DFT results

* SrZn2GaSi (I4mm): DFT-PBEsol softest optical mode frequency at q = 0 (negative if unstable) 80.67 1/cm
* tetragonal GdAgGa2Al intermetallic (I-4m2, no. 119): PET-OMat-S (machine-learned potential) softest optical mode frequency at q = 0 (negative if unstable) 59.47 1/cm
* orthorhombic TaW2Mo intermetallic (Immm, no. 71): hybrid DFT (HSE06) softest optical mode frequency at q = 0 (negative if unstable) 158.2 1/cm
* Ga3PAsSb (P3m1): DFT (r2SCAN) softest optical mode frequency at q = 0 (negative if unstable) 50.34 1/cm, average κ_L at 300 K 22.56 W/(m K), κ_lat ⊥ c at 300 K 24.43 W/(m K), c-axis lattice thermal conductivity at 300 K 18.81 W/(m K), lattice thermal conductivity (κ_xx + κ_yy + κ_zz)/3 at 300 K with one isotope per element 23.09 W/(m K)
* Na2HgS2 (I4/mmm), on the lattice of Na2HgSe2: DFT (r2SCAN) softest optical mode frequency at q = 0 (negative if unstable) 40.65 1/cm, mean high-frequency relative permittivity 3.469, directionally averaged long-wavelength refractive index 1.863, birefringence (n_e − n_o) 0.419
* orthorhombic CaAuAg intermetallic (Imma, no. 74): DFT-PBEsol softest optical mode frequency at q = 0 (negative if unstable) 52.91 1/cm, total EPC strength λ 0.403, mean free path of electrons at 300 K 8.733 nm
* lonsdaleite elemental silicon, under uniaxial strain of -0.5% in the [0001] direction: WC softest optical mode frequency at q = 0 (negative if unstable) 89.18 1/cm
* r-boron nitride, (0001)-plane biaxial strain: +2%: GFN1-xTB (tight binding) softest optical mode frequency at q = 0 (negative if unstable) 652.4 1/cm
* trigonal InAl3P3Bi (P3m1, no. 156): HSEsol softest optical mode frequency at q = 0 (negative if unstable) 39.66 1/cm
* Ga6PAs2Sb3 (P3m1): DFT (r2SCAN) softest optical mode frequency at q = 0 (negative if unstable) 34.20 1/cm, average κ_L at 300 K 18.38 W/(m K), κ_lat ⊥ c at 300 K 20.80 W/(m K), lattice thermal conductivity (κ_xx + κ_yy + κ_zz)/3 at 300 K with one isotope per element 18.78 W/(m K)
* monoclinic CdAg2SiSeTe3 (Cm, no. 8): HISS softest optical mode frequency at q = 0 (negative if unstable) 34.94 1/cm
* La6IrO12 (R-3): DFT (r2SCAN) softest optical mode frequency at q = 0 (negative if unstable) 84.29 1/cm
* Cu2PtIn (I4/mmm): PET-MAD-S 1.6 (machine-learned potential) softest optical mode frequency at q = 0 (negative if unstable) 80.95 1/cm
* tetragonal SrTiSb (strontium titanium antimonide) (I4/mmm, no. 139), (110)-plane biaxial strain: +0.5%: DFT-PBEsol softest optical mode frequency at q = 0 (negative if unstable) 80.17 1/cm
* trigonal ordered BeCd0.5Zn0.5Te2 (P3m1, no. 156): GAM softest optical mode frequency at q = 0 (negative if unstable) 29.18 1/cm
* rhombohedral TaNbW2C3 (tantalum niobium tungsten carbide) (R3m, no. 160): DFT-PBEsol softest optical mode frequency at q = 0 (negative if unstable) 68.49 1/cm, phonon-limited basal-plane resistivity at 300 K 34.97 μΩ·cm, 300 K lattice-scattering resistivity along c 58.44 μΩ·cm, total EPC strength λ 0.743, mean free path of electrons at 300 K 3.066 nm